Simulation summary

Compound & Space group & System & Method & Remark & Result \\
\hline
dimerized Si(100) (2×1) with a monolayer of Cl, one on each dimer atom & - & N atom (in C4H12N2Sn; bonded to 2 C and Sn; N-C 1.44 to 1.45 Å, N-Sn 2.02 Å) of reacted Sn(NMe2)4 (split into C4H12Cl2N2Sn (with Cl2 from the slab, with no bond to the surface) and 2 × C2H6N (on Si)), surface coverage 0.85 nm⁻² & PBEsol ΔSCF on r²SCAN+rVV10 geometries & its lab check passed, but had no case like this; other products may be lower & N 1s binding energy (referenced to the vacuum level of the adsorbate-free surface, calibrated to one measured line) 403.61 eV \\
ZrHfO$_{4}$ & Pc & point defect Mg$_\text{Hf}$, polar orthorhombic phase, Hf and Zr in alternate (001) planes, charge -1, spin 1/2, about C1 symmetry, nucleus: O with 2 Zr at 2.05 to 2.14 Å and 1 Hf at 2.14 Å, 2.79 Å from the atom with the most spin & r²SCAN on HSE06 geometries & in a test radical the isotropic part was over 25% off the all-electron value & isotropic ¹⁷O HFCC -5.94 MHz; A$_{dip}$(¹⁷O) (A∥ = A$_{iso}$ + 2A_dip) -4.50 MHz \\
α-cristobalite SiO2(101) with 4.9 Si-CH3 per nm² & - & F atom (bonded to Si of the surface) of reacted XeF2 (split into CH3FXe (with CH3 from the slab, with no bond to the surface) and F (on Si)), coverage 0.61 per nm² & HSE06 ΔSCF on r²SCAN+rVV10 geometries & its lab check passed, but had no case like this; other products may be lower & F 1s binding energy (referenced to the vacuum level of the adsorbate-free surface, calibrated to one measured line) 691.62 eV \\
TaC & Fm-3m & Ag migration by the vacancy mechanism, on Ta's site, paired with a vacancy of Ta & HSE06 on r²SCAN geometries & not checked against measurements; a hybrid on so coarse a k-mesh is unreliable in a metal; activation energies built on it missed their lab check & 3D migration barrier 4.77 eV \\
Rh & Fm-3m & stretched along [210], otherwise unconstrained & r2SCAN & - & tensile stress (true) at 11.2% extension 21.4 GPa; tensile stress (true) at 12.5% extension 20.7 GPa \\
short-circuited TiC(111)/wz-Al$_{0.67}$Sc$_{0.33}$N(0001)/TiC(111) heterostructure with each electrode terminated by its C plane & - & thickness: 8 cation planes, alloy ordering: zigzag chains of the minority cation, electrodes: B1 TiC strained to the film, domain state: single & RPBE on r²SCAN+rVV10 geometries & the same calculation in r2SCAN+rVV10 missed its lab check; the electrode is strained by up to 7.1%; an electrode reconstructed; an interface reacted; a band edge is near the Fermi level in r2SCAN+rVV10, so carriers may spill into the film; includes any change in the interface's bonding & Δφ$_{Bn}$ on switching P from pointing toward the electrode to pointing away from it 1.41 eV \\
clean TiN(100) & - & bis(ethylcyclopentadienyl)ruthenium adsorbed on a full inhibitor layer of butanal (bound by butanal → C4H7O* + ½ H2; 5.6 per nm²), less one molecule per cell,, surface cell area 1.78 nm² & r²SCAN+rVV10 & not checked against measurements & ΔE$_{ads}$ for the molecularly adsorbed state (negative = stable) -0.68 eV \\
the reaction CCN* → CN* + C* on Si-terminated MnP-type RhSi(011) (axes b < a < c) & - & - & harmonic transition-state theory on optB88-vdW//rev-vdW-DF2 & the same calculation in rev-vdW-DF2 missed its lab check on barriers & log₁₀ of the forward rate constant k$_{f}$ (s⁻¹) at 200 °C -7.0; log₁₀ of the forward rate constant k$_{f}$ (s⁻¹) at 300 °C -3.5; log₁₀ of the forward rate constant k$_{f}$ (s⁻¹) at 400 °C -1.0; log10 of the reverse rate constant in s⁻¹ at 300 °C, per site at unit coverages 0.3 \\
NiSi & Pnma & 0.2 at.% Ni-rich & PBEsol + dilute-defect thermodynamics & the same calculation in r2SCAN missed its lab check on diffusion in compounds & Q$_{eff}$ for Si vacancy-mediated diffusion, ∥ b, 300 °C (E$_{f}$ + E$_{m}$) 1.67 eV; Arrhenius activation energy of D$_{b}$ for the Ni antisite-vacancy pair at 300 °C, including defect formation and migration 1.49 eV; effective activation energy for divacancy-mediated diffusion along the b axis at 300 °C (formation + migration) 3.35 eV; effective activation energy for diffusion via Ni interstitials along the b axis at 300 °C (formation + migration) 2.43 eV; effective activation energy for diffusion via Si interstitials along the b axis at 300 °C (formation + migration) 4.86 eV \\
gaseous Ph⁺ & - & singlet, cation of: phenyl radical & ωB97X-D3(BJ) & - & shortest C–C bond distance 1.320 Å; maximum C-C bond length 1.426 Å; d(C-H) 1.083 Å \\
clean (110) surface of molybdenum & - & surface Mo atom (bonded to H and 10 Mo, and to 2 B of the adsorbate; level with the adsorbate-free surface's top heavy atom) beside reacted B2H6 (split into B2H5 (on Mo) and H (on Mo)), surface coverage 0.89 nm⁻² & r²SCAN+rVV10 & other products may be lower & bond distance R(Mo–H) 2.03 Å; length of the shortest molybdenum–molybdenum bond 2.66 Å; maximum bond distance r$_{max}$(Mo–Mo) 3.15 Å; min. Mo-B bond length (B in adsorbate) 2.29 Å; max. Mo-B bond length (substrate-adsorbate) 2.34 Å \\
gaseous Cu2C4H6O4 in the saturated vapor over solid Cu(OAc) & - & chain polymer in P21/m, Z(primitive) = 4 & r²SCAN-D4//rev-vdW-DF2 & the same calculation in rev-vdW-DF2 missed its lab check on differences between like compounds; melting and decomposition are ignored; this method overstates metal-organics' vapor pressures, on average over tenfold; a free molecule has an imaginary mode & mole fraction at the temperature giving a vapor pressure of 1 Torr 1 \\